FeZnSSe [Cm], +1.6% biaxial strain in the (001) plane / PBE / maximum first-shell bond length around sulfur 2.374 angstrom / strain perpendicular to the (001) plane -1.093 %
Zn₄S₃Se [Pm], +0.75% uniaxial strain along [001] / r2SCAN / maximum first-shell bond length around sulfur 2.358 angstrom / ⟨ε⊥⟩ -0.211 %